First-principles data

When an F atom (bonded to S; 2.4 Å above the adsorbate-free surface's top heavy atom; one of 2 alike) of intact adsorbed SF4 on hydroxylated monoclinic HfO2(-111) surface (2.3 terminal OH/nm², 2.3 bridging OH/nm²) (surface concentration Γ = 0.76 nm⁻²) is calculated with r2SCAN ΔSCF on r2SCAN+rVV10 geometries (remark: not checked against measurements; partly dissociated, with a bond stretched by over 18%; at best metastable, as a reacted form is lower), the core-level F 1s binding-energy shift (relative to F bonded to S in gaseous SF4, a mean over 2 such atoms) is -1.02 eV, the initial-state part of the F 1s shift (relative to F bonded to S in gaseous SF4, a mean over 2 such atoms) is 0.46 eV and the final-state (screening) part of the F 1s shift (relative to F bonded to S in gaseous SF4, a mean over 2 such atoms) is -1.48 eV.

We ran HSE06 ΔSCF on r2SCAN+rVV10 geometries on an F atom (in F5Mo; bonded to Mo, and to 2 La of the surface; F-Mo 1.93 Å, F-surface La 2.84 to 2.87 Å; one of 2 alike) of reacted MoF6 (split into F5MoO (with O from the slab, on La) and F (on La)) on pristine hexagonal La2O3(0001) (surface concentration Γ = 0.83 nm⁻²) (remark: not checked against measurements; other products may be lower; a little less sure, as it converged slowly) and found that its core-level F 1s binding-energy shift (relative to F bonded to Mo in gaseous MoF6) is -2.24 eV.